Calculated properties

* prereaction complex for gas-phase formation of In(NH2NH)Cl2 and HCl from InCl3 and N2H4 by protonolysis, singlet: r2SCAN-D4//ωB97X-D3(BJ) (remark: not checked against measurements) enthalpy at 298 K relative to the separated reactants -127.2 kJ/mol
* α-cristobalite SiO2(101) with 4.9 single silanols per nm², surface O atom (bonded to H and Si, and to Hf of the adsorbate; level with the adsorbate-free surface's top heavy atom) beside the adsorbed product of the step Hf-O-H* + GaMe3 → Hf-O-GaMe2* + CH4 (earlier: HfCl4 binds at O-H and loses Cl as HCl, then H2O replaces the grafted group's Cl with OH, releasing HCl (three times)), coverage 0.61 per nm²: r2SCAN+rVV10 (remark: the product may have lower forms) bond length O-H 0.97 Å, bond length O-Si 1.67 Å, bond length O-Hf (to the adsorbate) 2.29 Å
* InN in P63mc, Mg on In's site at the I1 stacking fault on (0001), charge -1: HSE06 on r2SCAN geometries (remark: not checked against measurements) segregation energy (on the site nearest the fault plane, negative if bound, from the side of the polar fault on which the guest's energy is lower) 0.095 eV, segregation energy (on the lowest site near the fault, negative if bound, from the side of the polar fault on which the guest's energy is lower) -0.004 eV
* dissociative electron attachment to gas-phase TaHCl4 yielding TaHCl3⁻ + Cl: B2GP-PLYP-D3(BJ)//ωB97X-D3(BJ) (remark: not checked against measurements) thermochemical threshold energy at 0 K 2.48 eV
* gaseous CrOBr2⁻, quartet, anion of: dibromooxochromium: ωB97X-D3(BJ) harmonic wavenumber (mode 1 of 6 in ascending order) 69 cm-1, harmonic wavenumber (mode 2 of 6 in ascending order) 96 cm-1, harmonic wavenumber (mode 3 of 6 in ascending order) 169 cm-1, harmonic wavenumber (mode 4 of 6 in ascending order) 222 cm-1, harmonic wavenumber (mode 5 of 6 in ascending order) 339 cm-1, harmonic wavenumber (mode 6 of 6 in ascending order) 1002 cm-1
* V_O + H near the interface of a-HfO2 on a-SiO2, 1.2 Å into the amorphous HfO2 from interface 1: hybrid DFT (HSE06) (remark: one site in one model; this method missed its lab check) isotropic Hf-177 hyperfine coupling of the atom with the most spin (charge state 0) 217.6 MHz
* amorphous Al2O3 with 7.2 OH/nm², reaction O-H* + GaMe3 → O-GaMe2* + CH4 (GaMe3 = trimethylgallium), 1.11 nm² cell, gas at 10 Pa: transition-state theory on r2SCAN+rVV10 (remark: this method missed its lab check on sticking probabilities; includes a surface proton's move; one patch of a glass that a learned potential made; the slab has a lower form) Arrhenius activation energy of the reaction from the adsorbed state (250 °C) 0.33 eV, log10 of the prefactor of the reaction from the adsorbed state in s⁻¹ (250 °C) 12.9, log10 of the rate constant of the reaction from the adsorbed state in s⁻¹ (250 °C) 9.7
* CH3C(O)O_ads on rhodium (111): RPBE//rev-vdW-DF2 (remark: the same calculation in rev-vdW-DF2 missed its lab check) formation energy (against CH4(g), H2O(g) and H2(g)) 2.50 eV
* AlH2(Me-amd) adsorbed on Al-terminated RuAl(100), Me-amd: N,N'-dimethylacetamidinate: rev-vdW-DF2 shortest bond from adsorbate Al to surface Ru 2.51 Å, shortest bond from adsorbate Al to surface Al 2.53 Å, shortest bond from adsorbate N to surface Al 2.07 Å, shortest bond from adsorbate H to surface Al 1.82 Å, Al-N bond length within the adsorbate 1.90 Å, longest C-N bond length within the adsorbate 1.47 Å
* bare (0001) face of ruthenium, tricarbonyl(trimethylenemethane)ruthenium adsorbed on a full inhibitor layer of benzenethiol (bound by PhSH → C6H5* + S* + ½ H2; 1.9 per nm²), less one molecule per cell,, 1.57 nm² cell: optB88-vdW//r2SCAN+rVV10 (remark: not checked against measurements) molecular adsorption energy (negative if bound) -3.11 eV
* gaseous CrO2(NH2)2⁻, doublet, anion of: diamidodioxochromium: ωB97X-D3(BJ) zero-point energy 1.550 eV
* bulk crystalline NiCl2 in R-3m, etch reaction NiCl2(s) + NH3(g) → NiCl2(NH3)(g): ωB97M-V//r2SCAN+rVV10 (remark: only r2SCAN+rVV10 has a lab check's verdict) overall reaction energy per atom removed 1.33 eV